formula & symmetry & system & functional & remark & ΔE$_{sub}$ [eV] \\
\hline
Ga$_{3}$Al$_{2}$B$_{3}$P$_{8}$ & P222 & Si$_\text{Ga}$ center (site 2 of 2), substituted fraction x = 1/6 & PBEsol & doubtful & 0.88 \\